We ran r2SCAN+U on CrVO3 (R3m) and found that its E_f is -2.30 eV/atom.